Calculated properties

PET-OMat-S (machine-learned potential) run on hexagonal lanthanum copper silicide (LaCuSi) (P63/mmc) finished: formation energy = -0.62 eV per atom
SG4 run on orthorhombic hafnium selenide (HfSe2) (Fddd) finished: formation energy = -1.27 eV per atom
DFT-PBEsol run on tetragonal strontium gallium oxide (Sr2GaO4) (I4/mmm) finished: formation energy = -2.29 eV per atom
hybrid DFT (HSE06) run on Ti3Co2IrAl6 (Cmmm) finished: formation energy = -0.55 eV per atom
DFT-PBEsol run on Mn2FeSi (P4/mmm) finished: formation energy = -0.30 eV per atom
DFT-PBEsol run on tetragonal SrRhSn intermetallic (P4/nmm) finished: formation energy = -0.63 eV per atom
MS2 run on cubic MoMn2Al intermetallic (Fm-3m) (remark: doubtful) finished: formation energy = -0.07 eV per atom
DFT (r2SCAN) run on InB3AsSb3 (P3m1) finished: formation energy = 0.28 eV per atom
DFT-PBEsol run on trigonal beryllium mercury zinc telluride (Be3HgZn2Te6) (P3m1) finished: formation energy = -0.27 eV per atom
DFT-PBEsol run on Ag6TeO6 (R-3) finished: formation energy = -0.37 eV per atom
PET-OMat-S (machine-learned potential) run on trigonal Al2GaAsN2 (P3m1) finished: formation energy = -0.65 eV per atom
DFT-PBEsol run on monoclinic ordered KCuSe0.5S0.5 (C2/m) finished: formation energy = -0.69 eV per atom
rVV10 run on Hf2ZrSe6 (R-3) finished: formation energy = -1.29 eV per atom
r²SCAN+D3(BJ)-ATM run on orthorhombic Ca2PtAu5Al4 intermetallic (Cmmm) finished: formation energy = -0.65 eV per atom
DFT (LDA) run on Mg4PdIn (I422) (remark: doubtful: it includes the strain energy of another functional's geometry) finished: formation energy = -0.29 eV per atom
rSCAN run on rhombohedral Al2InCNO (R-3m) (remark: doubtful: it includes the strain energy of another functional's geometry) finished: formation energy = -1.11 eV per atom
PET-OMat-S+D3(BJ) (machine-learned potential) run on tetragonal manganese zinc telluride (MnZn3Te4) (P-42m) finished: formation energy = -0.31 eV per atom
optB88-vdW run on tetragonal MoGe2 finished: formation energy = 0.05 eV per atom
DFT-PBEsol run on BaCaCdSb2 (Cmc21) finished: formation energy = -0.90 eV per atom
hybrid DFT (HSE06) run on monoclinic HgAu2SiS2Se2 (C2) finished: formation energy = -0.30 eV per atom
SevenNet-l3i5 (machine-learned potential) run on orthorhombic mercury lead tin telluride (HgPb2Sn2Te5) (Imm2) finished: formation energy = -0.29 eV per atom
SevenNet-l3i5 (machine-learned potential) run on Ba2Ti3O8 (C2/m) finished: formation energy = -3.04 eV per atom
DFT (r2SCAN) run on orthorhombic IrRhAl2 intermetallic (Cmme) finished: formation energy = -0.78 eV per atom
DFT (r2SCAN) run on orthorhombic Ga2B3P5 (Imm2) finished: formation energy = -0.33 eV per atom